Calculated properties

When an O atom (bonded to 2 In and 2 Zn; to 2 In and 1 Zn without the defect; 3.17 Å from the defect) at interstitial H (charge +1; as a hydroxyl; nearest metals In at 2.6 Å, Zn at 2.7 Å, Zn at 2.7 Å, Zn at 2.7 Å and Ga at 3.3 Å) in underdense amorphous InGaZnO4 of density 5.24 g/cm³ is calculated with r²SCAN (remark: such values missed their lab check; a learned potential made the glass), the quadrupole coupling C_Q of ¹⁷O is -2.71 MHz and the field-gradient asymmetry η is 0.25.